First-principles data

## amorphous GaZnO_x (Ga/Zn = 5/1), O atom (bonded to 2 Ga and 1 Zn at 1.83 to 2.05 Å) (the lower in coupling of 2 such), defect-free quenched configuration #4
r2SCAN results
remark: such values missed their lab check; a learned potential made the glass
C_Q (e²qQ/h) of ¹⁷O: 4.85 MHz
EFG tensor asymmetry: 0.34

## amorphous GaZnO_x (Ga/Zn = 1/1), O atom (bonded to 1 Ga and 2 Zn at 1.81 to 1.95 Å), defect-free quenched configuration #4
r2SCAN results
remark: such values missed their lab check; a learned potential made the glass
C_Q (e²qQ/h) of ¹⁷O: 4.87 MHz
EFG tensor asymmetry: 0.42

## amorphous phase of In-Ga-Zn-O with 4:1:1 cation stoichiometry, O atom (bonded to 2 In and 1 Ga; 3.13 Å from the defect) at interstitial H (charge -1; as a hydroxyl; nearest metals In at 2.5 Å, In at 2.7 Å, In at 2.8 Å, In at 3.2 Å and In at 3.3 Å)
HSE06 on r2SCAN geometries results
remark: such values missed their lab check; a learned potential made the glass; metals trap two of the electrons, and in HSE06 such forms are almost never as stable as charge +1; includes a lasting rearrangement of the glass
C_Q (e²qQ/h) of ¹⁷O: 5.73 MHz

## amorphous phase of In-Ga-Zn-O with 3:2:1 cation stoichiometry, O atom (bonded to 3 In and 1 Zn; 2.62 Å from the defect) at interstitial H (charge +1; as a hydroxyl; nearest metals Ga at 2.2 Å, Ga at 2.4 Å, Zn at 2.5 Å, In at 3.0 Å and In at 3.0 Å)
r2SCAN results
remark: such values missed their lab check; a learned potential made the glass
C_Q (e²qQ/h) of ¹⁷O: 2.32 MHz
EFG tensor asymmetry: 0.49

## amorphous In-Zn oxide (In:Zn = 1:2), O atom (bonded to 1 In and 3 Zn; 3.51 Å from the defect) at interstitial H (charge -1; as a hydroxyl; nearest metals Zn at 2.2 Å, Zn at 2.5 Å, Zn at 2.6 Å, In at 2.8 Å and In at 2.9 Å)
HSE06 on r2SCAN geometries results
remark: such values missed their lab check; a learned potential made the glass; it may ionize in a larger cell; metals trap two of the electrons, and in HSE06 such forms are almost never as stable as charge +1
C_Q (e²qQ/h) of ¹⁷O: -2.01 MHz

## amorphous InZnO_x (In/Zn = 2/1), O atom (bonded to 3 In and 1 Zn at 1.98 to 2.35 Å), defect-free quenched configuration #5
r2SCAN results
remark: such values missed their lab check; a learned potential made the glass
C_Q (e²qQ/h) of ¹⁷O: 2.06 MHz
EFG tensor asymmetry: 0.57

## amorphous In-Ga oxide (In:Ga = 1:5), O atom (bonded to 3 Ga; 2.08 Å from the defect) at an O vacancy (charge +2; the missing O was bonded to 1 In and 2 Ga; nearest metals Ga at 1.9 Å, In at 2.2 Å, Ga at 2.3 Å, Ga at 3.2 Å and Ga at 3.3 Å)
r2SCAN results
remark: such values missed their lab check; a learned potential made the glass
C_Q (e²qQ/h) of ¹⁷O: 5.99 MHz
EFG tensor asymmetry: 0.07

## amorphous GaZnO_x (Ga/Zn = 2/1), O atom (bonded to 2 Ga and 1 Zn; 2.94 Å from the defect) at an O vacancy (charge 0; the missing O was bonded to 2 Ga and 1 Zn; nearest metals Ga at 1.2 Å, Ga at 1.5 Å, Zn at 2.7 Å, Ga at 3.5 Å and Zn at 3.6 Å)
HSE06 on r2SCAN geometries results
remark: such values missed their lab check; a learned potential made the glass; includes a lasting rearrangement of the glass
C_Q (e²qQ/h) of ¹⁷O: 5.52 MHz

## amorphous In-Ga-Zn oxide (In:Ga:Zn = 2:1:3), O atom (bonded to 1 In and 2 Zn; 3.57 Å from the defect) at an O vacancy holding one H (charge -1; as H on metal; the missing O was bonded to 2 In and 2 Zn; nearest metals Zn at 1.5 Å, In at 1.7 Å, Zn at 2.1 Å, In at 2.5 Å and In at 3.5 Å)
HSE06 on r2SCAN geometries results
remark: such values missed their lab check; a learned potential made the glass; it may ionize in a larger cell; metals trap two of the electrons, and in HSE06 such forms are almost never as stable as charge +1
C_Q (e²qQ/h) of ¹⁷O: 3.29 MHz

## amorphous InZnO_x (In/Zn = 1/1), O atom (bonded to 3 In and 1 Zn; to 3 In without the defect; 3.56 Å from the defect) at an O vacancy (charge +2; the missing O was bonded to 4 In; nearest metals In at 1.7 Å, In at 2.5 Å, In at 2.7 Å, In at 2.7 Å and Zn at 3.5 Å)
LAK on r2SCAN geometries results
remark: such values missed their lab check; a learned potential made the glass; the structure isn't a minimum in HSE06
C_Q (e²qQ/h) of ¹⁷O: 2.21 MHz

## amorphous InGaO_x (In/Ga = 1/1), O atom (bonded to 4 In at 2.10 to 2.59 Å), defect-free quenched configuration #5
HSE06 on r2SCAN geometries results
remark: such values missed their lab check; a learned potential made the glass
C_Q (e²qQ/h) of ¹⁷O: 4.74 MHz

## amorphous InZnO_x (In/Zn = 5/1), O atom (bonded to 3 In; 3.03 Å from the defect) at two interstitial H from a split H2 (charge 0; as one H on metal and a hydroxyl; the metals nearest to either H are In at 1.8 Å, Zn at 2.3 Å, Zn at 2.4 Å, In at 2.8 Å and In at 2.8 Å)
LAK on r2SCAN geometries results
remark: such values missed their lab check; a learned potential made the glass
C_Q (e²qQ/h) of ¹⁷O: 7.57 MHz